Simulation summary

r²SCAN gives ZrMn in Fd-3m a net spin moment of 0.10 μ_B/atom.
r²SCAN predicts that TiRuRhIr in Pmmm has an avg. Im ε_inter for λ from 800 to 2500 nm of 44.